DFT results

| formula | space group | case | functional | remark | result |
|---|---|---|---|---|---|
| Zr₆In₂N | Fm3̄m | - | DFT-HSE06 | - | calculated energy band gap 0.00 eV |
| AlNbO4 | F-43m | on the lattice of GaNbO4 | DSH | - | calculated energy band gap 9.34 eV |
| AlZn | Cm | - | WC | - | average DOS within approximately ±0.2 eV of the Fermi level 0.314 states/eV per atom |
| MgTiRuIr | F4̄3m | - | DFT-PBEsol | without LO-TO splitting | highest Γ-point phonon frequency 349 cm⁻¹ |
| Rh₂AlB₂ | I4/mmm | - | DFT-r2SCAN | - | bulk resistivity at room temperature 36.5 micro-ohm cm |
| Na₂TiTeO₆ | Fm3̄m | - | mBEEF | - | enthalpy of formation -2.15 eV atom⁻¹ |
| HfMoGe | Pnma | (100) in-plane biaxial strain of +1.5% | SevenNet-l3i5 (machine-learned potential) | - | strain energy 4.100 meV/atom; half-trace of the in-plane stress tensor (compression negative) 2.524 GPa |
| KLi₂P | R3̄m | - | PET-OMAD-S+D3(BJ) (machine-learned potential) | doubtful | average κL at 300 K 3.253 W/m-K; κL (⊥ c, 300 K) 4.086 W/m-K; lattice thermal conductivity in the c direction at 300 K 1.589 W/m-K; direction-averaged lattice contribution to the thermal conductivity at 300 K with every element isotopically pure 3.314 W/m-K |
| W2SnS3Se3 | Cm | -1.6% biaxial strain in the (001) plane | HSE06+D3(BJ) | - | calculated direct band gap 1.076 eV; strain energy 7.786 meV/atom; half-trace of the in-plane stress tensor (compression negative) -4.108 GPa |
| NaAgAl2S2Te2 | C2 | - | DFT-PBEsol | - | frequency of the lowest Γ-point optical mode (negative values denote imaginary frequencies) 39.92 cm⁻¹; relative permittivity εr (electronic contribution, averaged over directions) 6.447; long-wavelength index of refraction (isotropic average) 2.539 |
| Ca₆SnO₈ | Fm3̄m | - | LDA+U | - | hole eff. mass (directional harmonic avg.) 1.040 m0 |
| Rb₂NaInBr₄ | P2/m | - | RS-DDH | - | calculated direct band gap 4.918 eV |